DFT results

Q: What does PBE give for SnSiGe₂ (space group #156)?
A: The formation energy is 0.10 eV/atom.

Q: What does r²SCAN give for wurtzite AlSb (started as wurtzite)?
A: The formation energy is -0.25 eV/atom.
When AlSb (zincblende, F-43m) is measured, the formation enthalpy is -50.4 kJ/mol, or -0.261 eV/atom (298.15 K).

Task: estimate the PBE+D3(BJ) result for Ga₇AlSb₃As₅ (space group #8) (remark: doubtful: it includes the strain energy of another functional's geometry).
Answer: formation energy -0.22 eV/atom

Q: What does r²SCAN give for ScInO₃ (space group #155) (remark: doubtful: it includes the strain energy of another functional's geometry)?
A: The formation energy is -2.84 eV/atom.

Q: What does PBEsol give for Hf₄TiC₅ (space group #71)?
A: The formation energy is -0.97 eV/atom.

Task: estimate the r²SCAN result for a sheet of Pb₂Si₄As₃P₃ (remark: doubtful: it includes the strain energy of another functional's geometry).
Answer: formation energy 0.07 eV/atom

Task: estimate the PW91 result for Co₂AlSi₂ (space group #164).
Answer: formation energy -0.54 eV/atom

Task: estimate the PBEsol result for SbO₂ (space group #136) (remark: doubtful).
Answer: formation energy -1.20 eV/atom
In the lab, Sb2O4 (phase not stated) shows a formation enthalpy of -895.81 kJ/mol (298 K).

Task: estimate the PBE result for SnSi4Ge5 (space group Cm).
Answer: formation energy 0.05 eV/atom

Task: estimate the SevenNet-0 (machine-learned potential) result for Mg₄Ta₂Se₉ (space group #165).
Answer: formation energy -0.91 eV/atom

Task: estimate the PBE result for CsPbBr₃ (space group #140).
Answer: formation energy -1.42 eV/atom

Q: What does LDA give for GeBi₂Sb₂S₇ (space group #156) (remark: doubtful: it includes the strain energy of another functional's geometry)?
A: The formation energy is -0.37 eV/atom.

Q: What does LDA give for ZrSe2 (space group Pca21) (remark: doubtful: it includes the strain energy of another functional's geometry)?
A: The formation energy is -1.25 eV/atom.

Q: What does PBE give for CaGeCS (space group #25)?
A: The formation energy is -0.08 eV/atom.

Task: estimate the PBEsol result for a sheet of PtSSe.
Answer: formation energy -0.37 eV/atom

Task: estimate the PET-MAD-S 1.6+D3(BJ) (machine-learned potential) result for LaAgSeTe (space group #160) (remark: doubtful: it relaxed to a cell whose proportions differ from the given one's by over 8%).
Answer: formation energy -1.31 eV/atom